Simulation summary

alpha-bismuth selenide, substitutional phosphorus on the selenium site, Wyckoff 6c, CN = 3 (Bi), d_avg = 2.85 Å by HSE (remark: a further charge may be stable; a charge may not be stable; this method missed its lab check) => most positive stable charge state 5 e, lowest stable charge state -1 e
alpha-arsenic triselenide, substitutional vanadium on the arsenic site, occupying 4e with 3 Se neighbours at an average 2.42 Å by DD-RSH-CAM (remark: a further charge may be stable; this method missed its lab check) => most positive stable charge state 1 e, lowest stable charge state -1 e